DFT results

BH3 + NH3 dissociation channel of the isolated BH3(NH3) molecule by r2SCAN-D4//ωB97X-D3(BJ) (remark: not checked against measurements) → bond dissociation energy at 0 K 1.24 eV
LaCl3 + C2H4 dissociation channel of the isolated LaCl3(C2H4) molecule by B2GP-PLYP-D3(BJ)//ωB97X-D3(BJ) (remark: not checked against measurements) → bond dissociation energy at 0 K 0.75 eV
the gas-phase dissociation AlH(OSiMe3) → AlH + OSiMe3 by r2SCAN-D4//ωB97X-D3(BJ) (remark: not checked against measurements) → bond dissociation energy at 0 K 4.43 eV
gas-phase dissociation GeMe3(CH2tBu) → GeMe2(CH2tBu) + CH3 by PBE0-D3(BJ)//ωB97X-D3(BJ) (remark: not checked against measurements) → bond dissociation energy at 0 K 3.27 eV
the gas-phase dissociation RhCp(NMe3) → RhCp + NMe3 by B2GP-PLYP-D3(BJ)//ωB97X-D3(BJ) (remark: not checked against measurements) → bond dissociation energy at 0 K 1.27 eV
gas-phase dissociation GeMe3(acac) → GeMe2(acac) + CH3, acac: acetylacetonato by r2SCAN-D4//ωB97X-D3(BJ) (remark: not checked against measurements) → bond dissociation energy at 0 K 2.15 eV
W(NO) → W + NO (gas phase) by B2GP-PLYP-D3(BJ)//ωB97X-D3(BJ) (remark: not checked against measurements; a ground state's spin is unsure) → bond dissociation energy at 0 K 2.90 eV
splitting of ScH(g) into atomic scandium and atomic hydrogen by CCSD(T)//ωB97X-D3(BJ) (remark: not checked against measurements; a ground state's spin is unsure) → bond dissociation energy at 0 K 2.26 eV
the gas-phase dissociation GaMePh → GaMe + Ph by PBE0-D3(BJ)//ωB97X-D3(BJ) (remark: not checked against measurements) → bond dissociation energy at 0 K 1.88 eV
gas-phase dissociation GaMe(vinyl) → GaMe + C2H3 by CCSD(T)//ωB97X-D3(BJ) (remark: not checked against measurements) → bond dissociation energy at 0 K 1.73 eV
the gas-phase dissociation GeH2Cl → GeHCl + H by B2GP-PLYP-D3(BJ)//ωB97X-D3(BJ) (remark: not checked against measurements) → bond dissociation energy at 0 K 1.87 eV
gas-phase dissociation P(NMe2)2 → P(NMe2) + NMe2 by PBE0-D3(BJ)//ωB97X-D3(BJ) (remark: not checked against measurements) → bond dissociation energy at 0 K 2.74 eV